DFT results

Task: estimate the RPBE//rev-vdW-DF2 result for the reaction Ru(Me-amd)* + H* → Ru* + HMe-amd* on Ru(10-15) (HMe-amd: N,N'-dimethylacetamidine, Me-amd: N,N'-dimethylacetamidinate) (remark: the saddle is only one stage's, and another may be higher; DFT didn't follow the whole path).
Answer: activation energy relative to the separately adsorbed reactants 2.15 eV

Task: estimate the rev-vdW-DF2//r²SCAN+rVV10 result for the reaction RuO4 → RuO4 (which only trades O with the surface, and is left with no bond to it) on amorphous SiO$_{2}$ functionalized with 4.1 Si-CH$_{3}$ groups per square nanometer (supercell area of 1.45 nm²) (remark: r2SCAN+rVV10 missed its lab check on barriers; a lower path may exist; a lower, reacted state exists; may include the release of crowding strain; one patch of a glass that a learned potential made; the saddle may be that of another motion; the slab may have a lower form).
Answer: activation energy from the adsorbed state 2.42 eV